Q: What does r2SCAN meta-GGA give for Sm2Ir3Ge5 in Ibam?
A: The heat of formation is -0.81 eV atom⁻¹.

Task: estimate the r2SCAN+rVV10 result for CsLiZnCl4 in P21/m.
Answer: shortest Zn–Cl distance 2.22 Å, shortest Li–Cl distance 2.33 Å and shortest Cs–Cl distance 3.35 Å

Task: estimate the r2SCAN meta-GGA result for SrNi6Ga4 in P-6m2.
Answer: CIELAB lightness 79, colour parameter a* -1, b* 8 and CIE 1976 a,b chroma 8

Task: estimate the r2SCAN meta-GGA result for Sc2Ag in Cmcm.
Answer: ε2^inter(3 eV) 7.7 and ε2^inter(5 eV) 4.8

Q: What does r2SCAN meta-GGA give for Ba2PdPt3 in R-3m?
A: The N(EF) with SOC is 0.32 per eV per atom.

Task: estimate the r2SCAN meta-GGA result for GdCoIn5 in P4/mmm.
Answer: shortest Co–In distance 2.69 Å and shortest Gd–In distance 3.22 Å

Task: estimate the r2SCAN meta-GGA result for PrScSi in I4/mmm.
Answer: average atomic basin volume of praseodymium from Bader analysis 24.8 Å³, average atomic basin volume of scandium from Bader analysis 15.2 Å³ and average atomic basin volume of silicon from Bader analysis 34.1 Å³

Q: What does r2SCAN+rVV10 give for C13H18BrNO2S in P-1?
A: The electron effective mass mn* (density of states) is 4.5 m_0, the effective DOS Nc (T = 300 K) is 2.4e+20 per cm³, the spacing of the two lowest CBs is 0.05 eV, the effective mass of holes is 18 m_0, the hole DOS mass mdh is 9.4 m_0 and the effective valence band density of states (300 K) is 7.3e+20 per cm³.